First-principles data

At the transition-state theory on optB88-vdW//r2SCAN+rVV10 level, the reaction HfCpCl3 → Hf(C5H5)Cl2* + Cl* (HfCpCl3 = trichloro(cyclopentadienyl)hafnium) on OH-terminated amorphous TiO2 (4.1 OH nm⁻²) (surface cell area 1.46 nm², p = 10 Pa) (remark: r2SCAN+rVV10 missed its lab check on sticking probabilities; one patch of a glass that a learned potential made; the product can fall back, so it assumes a further step that takes 1 s; the product is barely a minimum; the saddle may be that of another motion) shows a log10 of the net rate per site in s⁻¹ at 150 °C, ignoring competing reactions of -3.3, a log10 of the net rate per site in s⁻¹ at 250 °C, ignoring competing reactions of -2.9, a log10 of the net rate per site in s⁻¹ at 350 °C, ignoring competing reactions of -4.5 and a log10 of the net rate per site in s⁻¹ at 450 °C, ignoring competing reactions of -5.9.
At the transition-state theory on rev-vdW-DF2//r2SCAN+rVV10 level, the reaction [C4H9S]* + TaCl5 → Cl* + [C4H9S]TaCl4* at a full inhibitor layer of butanethiol (bound by BuSH → C4H9S* + ½ H2; 5.9 per nm²), less one molecule per cell, on bare Mo(110) (1.54 nm² cell, gas at 10 Pa) (remark: not checked against measurements; from a constrained structure, not a true saddle; its electronic state is in doubt; other bonds change too; the adsorbed precursor is ionized, so this holds only at about one per cell; the separated products may be too high; the top may be a constrained point on the way into the layer; with estimated vibrations) shows a log10 of the net rate per site in s⁻¹ at 250 °C, ignoring competing reactions of -9.0, a log10 of the net rate per site in s⁻¹ at 400 °C, ignoring competing reactions of -7.1 and a log10 of the net rate per site in s⁻¹ at 550 °C, ignoring competing reactions of -5.8.
At the transition-state theory on HSE06-D3(BJ)//r2SCAN+rVV10 level, the reaction MoOF5* + H2 → MoHF5(OH)* on MoF6-treated amorphous HfO2 (6.7 OH/nm², bearing MoF5* and F*, with one O transferred from the surface to Mo in the optimized geometry) (surface cell area 1.19 nm², p = 10 Pa) (remark: not checked against measurements; one patch of a glass that a learned potential made; the precursor's own reaction is doubtful; the product can fall back, so it assumes a further step that takes 1 s; with estimated vibrations) shows a log10 of the net rate per site in s⁻¹ at 150 °C, ignoring competing reactions of -22.8, a log10 of the net rate per site in s⁻¹ at 250 °C, ignoring competing reactions of -20.4, a log10 of the net rate per site in s⁻¹ at 350 °C, ignoring competing reactions of -18.7 and a log10 of the net rate per site in s⁻¹ at 450 °C, ignoring competing reactions of -17.5.
According to transition-state theory on optB88-vdW//r2SCAN+rVV10, the reaction [C2H3O2]* + MoOCl4 → Cl* + [C2H3O2]MoOCl3* at a full inhibitor layer of acetic acid (bound by AcOH → C2H3O2* + ½ H2; 5.6 per nm²) on bare TiN(100) (1.78 nm² cell, gas at 10 Pa) (remark: not checked against measurements; an unconfirmed saddle; each molecule is taken to wait as the bound ion; the adsorbed precursor is ionized, so this holds only at about one per cell; the product can fall back, so it assumes a further step that takes 1 s; with estimated vibrations) has a log10 of the net rate per site in s⁻¹ at 250 °C, ignoring competing reactions of -10.2, a log10 of the net rate per site in s⁻¹ at 400 °C, ignoring competing reactions of -6.0 and a log10 of the net rate per site in s⁻¹ at 550 °C, ignoring competing reactions of -6.5.
According to transition-state theory on HSE06-D3(BJ)//r2SCAN+rVV10, the reaction N-H* + IMe → N* and (IMe·H)* (IMe = 1,3-dimethylimidazol-2-ylidene) on amorphous Si3N4 surface with 4.3 NH2 nm⁻² and 4.3 NH nm⁻² (surface cell area 1.16 nm², p = 10 Pa) (remark: r2SCAN+rVV10 missed its lab check on sticking probabilities; its edge-sharing tetrahedra may be unusually reactive; one patch of a glass that a learned potential made; the product can fall back, so it assumes a further step that takes 1 s; the slab has a lower form) has a log10 of the net rate per site in s⁻¹ at 150 °C, ignoring competing reactions of -7.4, a log10 of the net rate per site in s⁻¹ at 250 °C, ignoring competing reactions of -8.6, a log10 of the net rate per site in s⁻¹ at 350 °C, ignoring competing reactions of -9.4 and a log10 of the net rate per site in s⁻¹ at 450 °C, ignoring competing reactions of -10.0.
According to transition-state theory on rev-vdW-DF2//r2SCAN+rVV10, the reaction O-[C2H6ClSi]* + MoCl5 → O-MoCl4* + [C2H6ClSi]Cl at a full inhibitor layer of dichlorodimethylsilane (bound by SiMe2Cl2 + H* → SiC2H6Cl* + HCl; 3.6 per nm²) on OH-terminated amorphous Al2O3 (7.2 OH nm⁻²) (surface cell area 1.11 nm², p = 10 Pa) (remark: not checked against measurements; from a constrained structure, not a true saddle; one patch of a glass that a learned potential made; the final products' energy is unknown; the slab has a lower form; with estimated vibrations) has a log10 of the net rate per site in s⁻¹ at 250 °C, ignoring competing reactions of -31.3, a log10 of the net rate per site in s⁻¹ at 400 °C, ignoring competing reactions of -24.8 and a log10 of the net rate per site in s⁻¹ at 550 °C, ignoring competing reactions of -20.7.
At the transition-state theory on HSE06-D3(BJ)//r2SCAN+rVV10 level, the reaction HfCp2Me2 → Hf(C5H5)2Me* + Me* (HfCp2Me2 = bis(cyclopentadienyl)dimethylhafnium) on OH-terminated amorphous Ta2O5 (4.7 OH nm⁻²) (surface cell area 1.27 nm², p = 10 Pa) (remark: r2SCAN+rVV10 missed its lab check on sticking probabilities; one patch of a glass that a learned potential made; the product can fall back, so it assumes a further step that takes 1 s; the slab has a lower form; with estimated vibrations) shows a log10 of the net rate per site in s⁻¹ at 150 °C, ignoring competing reactions of 2.3, a log10 of the net rate per site in s⁻¹ at 250 °C, ignoring competing reactions of 1.2, a log10 of the net rate per site in s⁻¹ at 350 °C, ignoring competing reactions of -1.4 and a log10 of the net rate per site in s⁻¹ at 450 °C, ignoring competing reactions of -3.4.
At the transition-state theory on r2SCAN+rVV10 level, the reaction IiPr → C9H15N2* + H* (by C-H scission; IiPr = 1,3-diisopropylimidazol-2-ylidene) on Ru (0001), bare (surface cell area 1.01 nm², p = 10 Pa) (remark: this method missed its lab check on sticking probabilities; assumes that the H is carried off; crowded by its periodic images) shows a log10 of the net rate per site in s⁻¹ at 150 °C, ignoring competing reactions of 4.3, a log10 of the net rate per site in s⁻¹ at 250 °C, ignoring competing reactions of 4.3, a log10 of the net rate per site in s⁻¹ at 350 °C, ignoring competing reactions of 4.2 and a log10 of the net rate per site in s⁻¹ at 450 °C, ignoring competing reactions of 4.2.
At the transition-state theory on optB88-vdW//r2SCAN+rVV10 level, the reaction HfI4 → HfI3* + I* at a full inhibitor layer of butanethiol (bound by BuSH → C4H9* + S* + ½ H2; 2.7 per nm²), less one molecule per cell, on W (110), bare (surface cell area 1.48 nm², p = 10 Pa) (remark: not checked against measurements; from a constrained structure, not a true saddle; the inhibitors move aside, over an unknown barrier; the product can fall back, so it assumes a further step that takes 1 s; with estimated vibrations) shows a log10 of the net rate per site in s⁻¹ at 150 °C, ignoring competing reactions of 1.2, a log10 of the net rate per site in s⁻¹ at 250 °C, ignoring competing reactions of 1.1 and a log10 of the net rate per site in s⁻¹ at 350 °C, ignoring competing reactions of 1.1.
At the transition-state theory on optB88-vdW//r2SCAN+rVV10 level, the reaction Ge2H6 → GeH2(GeH3)* + H* on bare Si(100) in the p(2×2) buckled-dimer reconstruction (surface cell area 1.18 nm², p = 10 Pa) (remark: r2SCAN+rVV10 missed its lab check on sticking probabilities; a lower path may exist; with estimated vibrations) shows a log10 of the net rate per site in s⁻¹ at 150 °C, ignoring competing reactions of 4.3, a log10 of the net rate per site in s⁻¹ at 250 °C, ignoring competing reactions of 4.3, a log10 of the net rate per site in s⁻¹ at 350 °C, ignoring competing reactions of 4.2 and a log10 of the net rate per site in s⁻¹ at 450 °C, ignoring competing reactions of 4.0.
According to transition-state theory on ωB97M-V//r2SCAN+rVV10, the reaction [C2F3O2]* + Ru(EtCp)2 → EtCp* + [C2F3O2]Ru(EtCp) (Ru(EtCp)2 = bis(ethylcyclopentadienyl)ruthenium) at a full inhibitor layer of CF3COOH (bound by CF3COOH + OH* → C2O2F3* + H2O; 3.4 per nm²) on OH-terminated amorphous SiO2 (4.1 OH nm⁻²) (surface cell area 1.45 nm², p = 10 Pa) (remark: not checked against measurements; crowded by its periodic images; from a constrained structure, not a true saddle; one patch of a glass that a learned potential made; the slab has a lower form; with estimated vibrations) has a log10 of the net rate per site in s⁻¹ at 150 °C, ignoring competing reactions of -37.7, a log10 of the net rate per site in s⁻¹ at 250 °C, ignoring competing reactions of -31.1 and a log10 of the net rate per site in s⁻¹ at 350 °C, ignoring competing reactions of -26.6.
At the transition-state theory on optB88-vdW//r2SCAN+rVV10 level, the reaction [C8H20NSi]* + Hf(NMe2)4 → NMe2* + [C8H20NSi]Hf(NMe2)3* (Hf(NMe2)4 = tetrakis(dimethylamido)hafnium) at a full inhibitor layer of butyl(dimethylamino)dimethylsilane (bound by SiMe2(nBu)(NMe2) → SiC8H20N* + ½ H2; 1.3 per nm²) on bare Cu(111) (1.48 nm² cell, gas at 10 Pa) (remark: not checked against measurements; from a constrained structure, not a true saddle; the product can fall back, so it assumes a further step that takes 1 s; with estimated vibrations) shows a log10 of the net rate per site in s⁻¹ at 150 °C, ignoring competing reactions of -20.2, a log10 of the net rate per site in s⁻¹ at 250 °C, ignoring competing reactions of -19.8 and a log10 of the net rate per site in s⁻¹ at 350 °C, ignoring competing reactions of -19.6.
At the transition-state theory on r2SCAN+rVV10 level, the reaction MoO2Cl2 → MoOCl2* + O* at a full inhibitor layer of aniline (bound by aniline → C6H6N* + ½ H2; 2.0 per nm²), less one molecule per cell, on Co (0001), bare (surface cell area 1.47 nm², p = 10 Pa) (remark: not checked against measurements; no saddle was found; the inhibitors move aside, over an unknown barrier; the product can fall back, so it assumes a further step that takes 1 s; the products lie above the transition state; with estimated vibrations) shows a log10 of the net rate per site in s⁻¹ at 250 °C, ignoring competing reactions of -5.8, a log10 of the net rate per site in s⁻¹ at 400 °C, ignoring competing reactions of -4.5 and a log10 of the net rate per site in s⁻¹ at 550 °C, ignoring competing reactions of -3.7.
At the transition-state theory on optB88-vdW//r2SCAN+rVV10 level, the reaction pyridine → C5H5N(H)* (in which the surface's O-H bond parts, with what it took from the surface in brackets) on amorphous WO3 with 4.1 OH/nm² (model of the native oxide on W) (surface cell area 1.46 nm², p = 10 Pa) (remark: r2SCAN+rVV10 missed its lab check on sticking probabilities; no saddle was found; one patch of a glass that a learned potential made; the product can fall back, so it assumes a further step that takes 1 s) shows a log10 of the net rate per site in s⁻¹ at 150 °C, ignoring competing reactions of 3.3, a log10 of the net rate per site in s⁻¹ at 250 °C, ignoring competing reactions of 0.3, a log10 of the net rate per site in s⁻¹ at 350 °C, ignoring competing reactions of -1.7 and a log10 of the net rate per site in s⁻¹ at 450 °C, ignoring competing reactions of -3.2.